First-principles data

A (111) slab of cubic In₂PdLi [Fm-3m] was studied in r²SCAN+rVV10, where its E_surf equals 0.95 J m⁻².
Within r²SCAN+rVV10, a (10-12) slab of trigonal Cd₂MgI₆ [P-31m] is found to have an E_surf of 0.20 J m⁻².